DFT results

formula; symmetry; case; method; remark; result
COS/Ru(0001), clean surface; -; coverage 0.99 per nm², reacted: split into CO (on Ru) and S (on Ru), 1 S-C bond opened; vdW-DF2; "the same calculation in r2SCAN+rVV10 missed its lab check; other products may be lower"; adsorption energy of the reacted state relative to the gas-phase molecule (negative if exothermic) -3.30 eV
InGaZnO₄; P2/m; Va_{Zn}–W_{In} pair, Ga and Zn ordered in rows, charge +2, spin 1/2, on the In site with 6 O at a mean 2.19 Å, about C1 symmetry, nucleus: W with 7 O at 1.80 to 2.38 Å, part of the defect, 4.26 Å from the atom with the most spin; DD-PBE0 on HSE06 geometries; "transition-metal guests' couplings missed their lab check; not fully relaxed; the isotropic part lacks core polarization"; axial part b of the tungsten-183 hyperfine interaction (A∥ = a_iso + 2b) -0.05 MHz
gas-phase EI fragmentation CF₃OCHF₂ + e⁻ → [CF₃OCHF]⁺ + F + 2e⁻; -; parent molecule: difluoromethyl trifluoromethyl ether; r2SCAN-D4//ωB97X-D3(BJ); -; Eth (thermochemical, 0 K) 13.05 eV
hydroxylated α-cristobalite SiO₂(101) (4.9 OH/nm², single silanols); -; "etch step (*O)3GeF + HCl(g) → (*O)2GeClF + *OH (HCl breaking the Ge-O back bond; Ge in place of the reacting Si atom), A_cell = 1.63 nm²"; transition-state theory on HSE06-D3(BJ)//r2SCAN+rVV10 with a ωB97M-V cluster correction; r2SCAN+rVV10 missed its lab check on barriers; "log10(r/s⁻¹) for barrier crossing per vacant site from the gas at 1 Torr and 25 °C -10.3; log10(r/s⁻¹) for barrier crossing per vacant site from the gas at 1 Torr and 250 °C -4.8; log10(r/s⁻¹) for barrier crossing per vacant site from the gas at 1 Torr and 600 °C -1.9; log10 of the rate constant in s⁻¹ for reaction from the adsorbed state at 25 °C -5.3; log10 of the rate constant in s⁻¹ for reaction from the adsorbed state at 250 °C 1.9; log10 of the rate constant in s⁻¹ for reaction from the adsorbed state at 600 °C 5.6"
bare Mo(110); -; ordered monolayer of the phosphonic acid C4H11O3P (R-PO(OH)2 → RPO3H* + ½ H2, R = butyl); BEEF-vdW on rev-vdW-DF2 geometries; "not checked against measurements; a small difference, which magnifies errors"; "ΔE per added molecule (3.58 → 4.09 molecules/nm², ΔE < 0 favorable) -1.9 eV; ΔE per added molecule (4.09 → 4.77 molecules/nm², ΔE < 0 favorable) -2.8 eV"
Pca2₁ ZrO₂ with 6.25% Ge on the cation sites; -; film orientation (001), -2% biaxial strain, single quasi-random Zr₃₀Ge₂O₆₄ supercell, lowest unconstrained path located for switching 32 formula units; GGA-PBEsol; "not checked against measurements; the path passes a structure below both polar states"; polarization reversal barrier 8.8 meV per formula unit
monoclinic HfO₂; -; Sc_{Hf} defect, q = -1, without phonon-carrier scattering, orientational average; PBEsol (partly with r2SCAN force constants) + T-matrix and Boltzmann transport; "the same calculation in r2SCAN missed its lab check on dopants that give free carriers; the defect's scattering is probably a little low; the host's anharmonic force constants fit less well than usual"; "lattice thermal conductivity κL (300 K, 1e17 defects/cm³) 13.1 W/m-K; lattice component of the thermal conductivity at room temperature with 1 × 10¹⁸ defects per cm³ 13.1 W/m-K; κph (T = 300 K, n_def = 1 × 10¹⁹ cm⁻³) 13.0 W/m-K; phonon thermal conductivity at room temperature and a defect density of 1 × 10²⁰ cm⁻³ 12.3 W/m-K; κ_lat(300 K) at a defect concentration of 1×10²¹ cm⁻³ 8.88 W/m-K"
RhCl(CO)₂(ads) → Rh(CO)₂(ads) + Cl(ads) on Rh(111) at a CO precoverage of 7.9 nm⁻²; -; slab cell with a surface area of 1.01 nm²; rev-vdW-DF2; "this method missed its lab check on clean surfaces' barriers; the barrier may be too high, as the path starts above the reactants' lowest state; the layer rearranges into a higher form than its reference, and a lower one may exist"; difference in gas-referenced transition-state energy between the covered and clean surfaces (covered − clean) 1.58 eV
an O vacancy in amorphous In-Ga oxide (In:Ga = 1:1); -; 180-atom sample no. 4; HSE06 + transition-state theory with r2SCAN prefactors; "a learned potential made the glass; not checked against measurements; corrected for the glass's own relaxation"; "log10 of the defect diffusion coefficient in cm²/s for charge state +2 at 100 °C -22.3; log10 of the defect diffusion coefficient in cm²/s for charge state +2 at 200 °C -17.8; log10 of the defect diffusion coefficient in cm²/s for charge state +2 at 300 °C -14.9; log10 of the defect diffusion coefficient in cm²/s for charge state +2 at 400 °C -12.9"
MgCl2(10-14); -; reaction Mg(OCH3)2* → Mg vacancy + Mg(OCH3)2(g) at a top Mg atom (originally bonded to 5 Cl), 1.56 nm² cell; rev-vdW-DF2//r2SCAN+rVV10; not checked against measurements; energy required for desorption of the etch product 4.29 eV
aqueous cleavage of the Si-H bond of Si(SiH3)(PH2)(OH)-H (a cluster model of silicon with phosphorus) by F⁻; -; explicit solvation by 3 further H2O, 1 mol dm⁻³ etchant, by an associative mechanism; ωB97M-V/C-PCM//B3LYP-D4; "this method missed its lab check; the change with temperature is unreliable; rough, as its top isn't a saddle"; common logarithm of the transition-state theory (TST) rate per bond per second in 1 molar etchant at 80 °C 0.2
bixbyite In₂O₃; Ia3̄; Va_{O}–Ga_{In} pair, charge +2, on the In site with 6 O at 2.13 to 2.23 Å, atom: Ga with 5 O at 1.88 to 2.09 Å, part of the defect; r2SCAN ΔSCF; such values missed their lab check, which had only other elements; "ΔEB(Ga 2p) relative to Ga_In (q = 0) 0.79 eV; Ga 2p initial-state CLS vs. Ga_In (q = 0) 0.82 eV; final-state relaxation contribution to the Ga 2p BE shift (reference: Ga on the In sublattice at charge 0) -0.03 eV"
ZnO; P63mc; slip by 1/3[1-100] on (0001), in the glide set, under 2% tensile biaxial strain in the plane; r2SCAN meta-GGA; -; slip vector magnitude 1.905 Å
amorphous Al₂O₃ film surface with an areal OH density of 7.2/nm²; -; "reaction PH2(tBu) → C4H10P* + H* (by P-H scission, with the H going to the surface's O; PH2(tBu) = (tert-butyl)phosphine), in-plane cell area 1.11 nm²"; r2SCAN+rVV10; "one patch of a glass that a learned potential made; the slab has a lower form"; "q_Bader of the reacting Al atom at the transition state 2.56 e; q_Bader of the reacting O atom at the transition state -1.57 e; q_Bader of the reacting P atom at the transition state 0.38 e; q_Bader of the reacting H atom at the transition state 0.44 e"
a free-standing (011) film of 4 cation layers cut from monoclinic (P21/c) Hf0.5Zr0.5O2; -; Hf and Zr in alternate planes, bare; r2SCAN+rVV10; "not checked against measurements; the k-mesh can miss a band edge"; "VBM depth below the mean vacuum level of the two faces 6.42 eV; EA (average of both surfaces) 2.12 eV; calculated band gap (counting any surface states) 4.30 eV"
amorphous InZnO_x (In/Zn = 1/3); -; "O atom (bonded to 1 In and 4 Zn; 2.92 Å from the defect) at an O vacancy holding one H (charge +1; as H on metal; the missing O was bonded to 2 In and 2 Zn; nearest metals Zn at 1.8 Å, In at 2.2 Å, In at 2.4 Å, Zn at 2.6 Å and Zn at 3.0 Å)"; HSE06 on r2SCAN geometries; "such values missed their lab check; a learned potential made the glass"; ¹⁷O QCC (C_Q) 2.34 MHz
isolated Ti adatom on F-terminated TiN(111) (a full F monolayer in place of the next N layer); -; any adsorbate–surface reaction included; RPBE; "the same calculation in r2SCAN+rVV10 missed its lab check; it reacts with the surface, and a lower structure may well be missing; an idealized termination"; binding energy relative to the free atom (positive = bound) 3.08 eV
Ge–H bond oxidation in GeH(GeH₃)F-H (germanium cluster model) by aqueous H₂O₂; -; 1 M etchant, +3 explicit H2O, multi-step oxidation; LC-ωPBE-D3(BJ)/SMD//B3LYP-D4; "this method missed its lab check; ωB97M-V's barriers for Ge and SiGe are far above those from measured etch rates"; "ΔG‡ at 25 °C (maximum rise in G from the reactants or any prior minimum) 163.8 kJ/mol; common logarithm of the transition-state theory (TST) rate per bond per second in 1 molar etchant at 25 °C -15.9"
one Ru atom on free-standing pristine monolayer 1H-MoSe2; -; -; r2SCAN+rVV10; "this method missed its lab check; a lower state that displaces an atom of the sheet isn't counted"; "E_ads at the most favorable site, referenced to the isolated atom, positive for binding 2.47 eV; most favorable site energy measured from bulk ruthenium 4.20 eV"
gas-phase dissociation GeCl(OEt)⁻ → GeCl + OEt⁻; -; -; ωB97M-V//ωB97X-D3(BJ); not checked against measurements; ΔE_diss(0 K) 3.09 eV
bare W(110); -; 1,2-ethanedithiol adsorbed, 1.13 nm² cell; transition-state theory on optB88-vdW//r2SCAN+rVV10; not checked against measurements; "Arrhenius activation energy of molecular desorption at 250 °C 2.45 eV; log10 of the molecular desorption rate constant in s⁻¹ at 150 °C -9.8; log10 of the molecular desorption rate constant in s⁻¹ at 250 °C -4.2; log10 of the molecular desorption rate constant in s⁻¹ at 350 °C -0.4; log10 of the molecular desorption rate constant in s⁻¹ at 450 °C 2.3"
2H-WS₂; -; N_{S}–Cl_{S} pair, 2H polytype, at the measured lattice, charge 0, C3v symmetry, local vibrational mode: the 3rd highest of 3, mostly of atoms other than the defect's N, in a phonon gap; GGA-PBEsol; its lab check passed, but had no case like this; harmonic vibrational wavenumber 195 cm⁻¹
gas-phase reaction Zn(iPr)2 → Zn(iPr) + iPr; -; -; a collision-limit estimate on CCSD(T)//PBE0-D3(BJ); not checked against measurements; "log₁₀ of the upper-bound high-pressure-limit rate coefficient in s⁻¹ at 200 °C -9.7; log₁₀ of the upper-bound high-pressure-limit rate coefficient in s⁻¹ at 300 °C -4.6; log₁₀ of the upper-bound high-pressure-limit rate coefficient in s⁻¹ at 400 °C -0.9"
Os; P63/mmc; free-standing 0.71 nm thick (10-10) film, 6 atomic layers, both faces Os-terminated and cut 0.79 Å above the next layer, 300 K, current along [1-210]; RPBE on rescaled r2SCAN geometries; "not checked against measurements; functionals differ widely on its moments"; "ballistic conductance normalised to width 15.8 G₀/nm; specific ballistic conductance Gb/A 1.71 ×10¹⁵ S/m²; area-normalized ballistic conductance relative to bulk 1.46; CRTA conductivity divided by the bulk value at identical τ 0.947"
polar orthorhombic (Pca21) HfO2 with Te on 6.25% of the cation sites; -; stress-free, one quasi-random Hf30Te2O64 cell, uniform polarization reversal with oxygen crossing the cation planes, through Pbcm; GGA-PBEsol; not checked against measurements; "polarization reversal barrier 175.4 meV per formula unit; energy of the switched state relative to the initial state, with the dopant sites unchanged 0.1 meV per formula unit; half the switched polarization along c 71.1 μC cm⁻²"
the gas-phase dissociative ionization e⁻ + SiHCl3 → SiCl3⁺ + H + 2 e⁻; -; -; r2SCAN-D4//ωB97X-D3(BJ); not checked against measurements; Eth (thermochemical, 0 K) 11.65 eV
gas-phase dissociative electron attachment e⁻ + SiMe3(OtBu) → SiMe2(OtBu) + CH3⁻; -; -; B2GP-PLYP-D3(BJ)//ωB97X-D3(BJ); not checked against measurements; Eth (thermochemical, 0 K) 3.91 eV
β-Si₃N₄(0001) with surface group densities of 6.0 nm⁻² (OH) and 6.0 nm⁻² (NH); -; reaction O-H* + HfCp2Cl2 → O-Hf(C5H5)Cl2* + CpH (HfCp2Cl2 = dichlorobis(cyclopentadienyl)hafnium), A = 1.50 nm², P = 10 Pa; transition-state theory on ωB97M-V//r2SCAN+rVV10; "r2SCAN+rVV10 missed its lab check on sticking probabilities; the slab has a lower form; with estimated vibrations"; "log10 of net reaction events per site per second at 150 °C, disregarding competing reactions -12.7; log10 of net reaction events per site per second at 250 °C, disregarding competing reactions -10.5; log10 of net reaction events per site per second at 350 °C, disregarding competing reactions -8.9; log10 of net reaction events per site per second at 450 °C, disregarding competing reactions -7.8"
the reaction HCN* → CH* + N* on Cu(111); -; -; RPBE//rev-vdW-DF2; not checked against measurements; surface reaction energy ΔE, each adsorbate in its own cell 2.03 eV
splitting of SiCl₃N(CH₃)₂* into N(CH₃)₂* and SiCl₃* on the TaSi₂(101̄2) surface with silicon as the outermost layer; -; -; rev-vdW-DF2; -; "N-Si bond length in the transition state (breaking bond) 2.43 Å; imaginary frequency of the transition state (magnitude, rigid slab) 110 cm⁻¹; transition-state net Bader charge of the adsorbate -1.08 e; ΔZPE‡ (forward) -0.06 eV"
Hf adatom on a free-standing 1T-ZrS₂ monolayer with a nearest-neighbour S divacancy across the layer, one vacancy in the top and one in the bottom face; -; adatom at its binding site; r2SCAN+rVV10; this method missed its lab check; absolute out-of-plane displacement from the sheet mid-plane 2.23 Å
Mg_Sn defect in a free-standing 1T-SnSe₂ monolayer; -; -; rev-vdW-DF2; such values missed their lab check; "(2+/0) level relative to the valence band maximum -0.19 eV; (2+/0) level's depth below the conduction band minimum 0.91 eV; ε(+2/0) vs. vacuum -6.37 eV; (0/2-) level relative to the valence band maximum 0.98 eV; (0/2-) level's depth below the conduction band minimum -0.27 eV; ε(0/-2) vs. vacuum -5.19 eV"